Crystal  Space group  Case  Method  Remark  Result
Sc2ZrAlC  P4/mmm  B substituting for C, 1 in 6  MS1  -  D(E) averaged from about 0.4 eV below to about 0.4 eV above E$_F$ 0.371 states/eV per atom
In3GaAl2AsSb5  P1  -  DFT (PBEsol)  doubtful: the gap is so narrow that the bands may be inverted  electron band mass 0.02 m_e
AgCdInSe3  Cm  (010) surface, 10.7 Å film  DFT (PBEsol)  -  conduction band minimum below the vacuum level 4.6 eV
BaSrMgIn  F-43m  (110) surface, 8.8 Å film  DFT (PBEsol)  doubtful  D(E) averaged from about 0.2 eV below to about 0.2 eV above E$_F$ 0.967 states/eV per atom
Rh2Ga2Ge  P-3m1  (10-10) surface, 3.6 Å film  DFT (PBEsol)  -  computed bandgap energy 0.0 eV
Hg2WO4  C2/c  neutral O vacancy (3-fold site), 28-atom cell, from the pure elements  DFT (PBEsol)  -  E$_{form}$ 2.9 eV
Sc$_2$Sb  P4/nmm, #129  (101) surface plane, 7.3 Å thick  DFT (PBEsol)  -  D(E) averaged from about 0.2 eV below to about 0.2 eV above E$_F$ 1.309 states/eV per atom
BaH2Cu3V2O10  C2/m  neutral V-on-Cu antisite (2-fold site), 36-atom cell  DFT (PBEsol)  not the ground state; doubtful: the moment doesn't fit the electron count, so bands are partly filled on this k-mesh  D(E) averaged from about 0.4 eV below to about 0.4 eV above E$_F$ 0.304 states/eV per atom; spin polarization near E$_F$ -10.88 %; net spin magnetisation per cell 4.527 μ_B; maximum spin magnetic moment on a single atom 0.997 μ_B
PtIrYSi$_2$  P4/nmm, #129  (100) surface plane, 8.2 Å thick  DFT (r2SCAN)  -  workfunction 4.4 eV
SnGa$_4$Sb$_2$Se  I-42m, #121  arsenic substituting for antimony (As$_{\mathrm{Sb}}$), substituted fraction x = 1/10  hybrid DFT (HSE06)  -  a 6.042 Å; c-axis lattice parameter 12.13 Å; average bond length at the dopant site (4 nearest neighbors) 2.494 Å; change in average atomic volume -1.149 %
Ni$_2$PdP  Cmcm, #63  (001) surface plane, 9.7 Å thick  hybrid DFT (HSE06)  -  computed bandgap energy 0.0 eV
AlTa$_3$  Cmcm, #63  (001) surface plane, 9.3 Å thick  DFT (r2SCAN)  -  average nearest-neighbor distance 2.763 Å; distance between the top and bottom atomic planes of the slab 7.636 Å; shortest interatomic distance 2.746 Å